{"formula": "rubidium cobalt germanide Rb4Co7Ge2", "sg": "R-3m, No. 166", "xc": "GGA-PBE", "calculated gap between occupied and unoccupied bands at the sampled k-points (may overestimate the band gap, reported as 0 below 0.1 eV) [eV]": 0.00}
{"formula": "Cs3Cl2Br", "sg": "Immm", "xc": "GGA-PBE", "E_f [eV atom⁻¹]": -1.97}